Computed values

At the HSE06+D3 level, Ba8Sb2Se5 (I4/mmm, #139) shows a mean atomic volume of 39.6 A^3/atom. At the r2SCAN+rVV10 level, ThRh2As (Pna21) shows a mean atomic volume of 18.3 A^3/atom.